DFT results

Within r2SCAN, ordered Al2Zr0.5Hf0.5O5 (Amm2) is found to have a volume of 11.1 Å³/atom.
InS2Sc (P-3m1) was studied in SCAN, where its energy of formation equals -1.48 eV/atom.
post-perovskite CaO3Pt (strained +2.25% in shear between [100] and [010]) was studied in HSE12, where its calculated band gap equals 3.56 eV.
Within r2SCAN, ordered Cd0.125Hg0.375Zn0.5Se (P3m1) (biaxial ε_∥ = +1.6%, (10-10) plane) is found to have a lattice constant c of 28.03 Å, a density of 6.336 g/cm³, a mean distance to the nearest neighbour of 2.539 Å, a shortest distance from Hg to its first shell of neighbours of 2.649 Å, a longest distance from Hg to its first shell of neighbours of 2.667 Å and a strain normal to the (10-10) plane of -1.594 %.